Calculated properties

When W substituting for Ti in Ti3Se4 [P63/m] (1 in 12) is calculated with r2SCAN+SOC (remark: doubtful: the average over energy may be far from the value at the Fermi level itself, and can even change the other way), the DOS near E_F (about ±0.4 eV) is 0.595 states/eV per atom.

We ran DFT (PBEsol) on Sr substituting for Zr in Co2ZrSi2 [I4/mmm] (1 in 5) and found that its DOS near E_F (about ±0.4 eV) is 0.579 states/eV per atom.

We ran HISS on the neptunium silicide NpSi₃ [#123] and found that its DOS near E_F (about ±0.4 eV) is 0.362 states/eV per atom and its highest spin magnetic moment among all atomic sites is 3.234 μ_B.

We ran r2SCAN meta-GGA on Ca₃Mg₃In₈ intermetallic [#12] and found that its DOS near E_F (about ±0.4 eV) is 0.325 states/eV per atom.

We ran r2SCAN+SOC on a neutral Cu-on-Mg antisite in Mg3Y3IrAgCu [P3] (27-atom cell) and found that its DOS near E_F (about ±0.4 eV) is 0.693 states/eV per atom.

When a neutral La vacancy (site 1 of 2) in La2Pd2PAsO2 [P4mm] (32-atom cell) is calculated with r2SCAN meta-GGA, the DOS near E_F (about ±0.4 eV) is 0.320 states/eV per atom.

We ran WC on the tantalum aluminum silicide Ta₄AlSi [#124] and found that its DOS near E_F (about ±0.4 eV) is 0.600 states/eV per atom.

We ran SCAN+rVV10 on the point defect Zr_Pd⁰ in zirconium titanium palladium oxide ZrTi₂PdO [#140] (30 atoms/cell) and found that its DOS near E_F (about ±0.4 eV) is 0.809 states/eV per atom.

We ran DFT (PBEsol) on the point defect Te_Sb in enargite-type Cu₃SbS₄ (1 of 4 replaced) and found that its DOS near E_F (about ±0.4 eV) is 0.349 states/eV per atom.

When the point defect Ge_Al (next to 8 Al and 4 V) in TaVAl₆ intermetallic [#123] (dopant: Ge, 16.7%) is calculated with mBEEF, the DOS near E_F (about ±0.4 eV) is 0.444 states/eV per atom.

We ran DFT (PBEsol) on Mg₅Zn₄Al₄ intermetallic [#2] and found that its DOS near E_F (about ±0.4 eV) is 0.395 states/eV per atom.

When the titanium boride TiB [#62] is calculated with r2SCAN meta-GGA, the DOS near E_F (about ±0.4 eV) is 0.491 states/eV per atom.